Computed values

Ni3Pd3In2Si in P-62m, hexagonal by DFT-r2SCAN => D_calc 9.46 g/cm3, formation energy ΔE_cp relative to the most competing phases 129 meV/atom, cohesion energy 4.36 eV atom⁻¹, total DOS at the Fermi energy 0.42 per eV per atom
Li2Mn3B2O7 in Cc, monoclinic by DFT-r2SCAN => formation enthalpy -2.23 eV atom⁻¹
Nb4N5 in I4/m by DFT-r2SCAN => D_calc 7.24 g/cm3, formation energy ΔE_cp relative to the most competing phases 26 meV/atom, cohesion energy 6.75 eV atom⁻¹, total DOS at the Fermi energy 0.20 per eV per atom
KLi3PbO4 in P-1, triclinic by DFT-r2SCAN => reaction energy for O2 evolution 2.48 eV per molecule, weight fraction released as O2 in the first step 2.2 %